## Si, Cr–B complex (Cr(i)–B(Si)), charge +1, spin 2, about Cs symmetry, nucleus: Si with 4 Si at 2.35 to 2.46 Å and 1 Cr at 2.47 Å, 2.47 Å from the atom with the most spin, mean of 2 alike
DD-PBE0 on HSE06 geometries results
remark: the isotropic part lacks core polarization
isotropic ²⁹Si hyperfine coupling a: 8.03 MHz
axial ²⁹Si hyperfine coupling b (A∥ = a + 2b): -1.77 MHz